DFT results

## C (space group Fd-3m), Se on C's site, charge +1, 1 unpaired electron
PBEsol results
remark: from a small supercell, whose images affect the defect strongly
on-site force constant of Se along the softest direction: 34.8 eV/Å²
intermediate principal on-site spring constant k_mid of selenium: 44.8 eV/Å²
on-site force constant of Se along the stiffest direction: 47.8 eV/Å²